{"formula": "triclinic Yb2CoRuO6", "sg": "P-1, triclinic", "xc": "r2SCAN+U", "μ0M [T]": 0.10, "degree of spin polarisation at the Fermi energy [%]": -100}
{"formula": "HfFe3Zn9", "sg": "C2/m", "xc": "r2SCAN", "μ0M [T]": 0.16, "degree of spin polarisation at the Fermi energy [%]": -18}
{"formula": "monoclinic Nb2V2W3", "sg": "C2/m, monoclinic", "xc": "r2SCAN", "μ0M [T]": 0.093, "degree of spin polarisation at the Fermi energy [%]": -22}
{"formula": "Ti6MnCo5", "sg": "Immm", "xc": "r2SCAN", "μ0M [T]": 0.27, "degree of spin polarisation at the Fermi energy [%]": 65}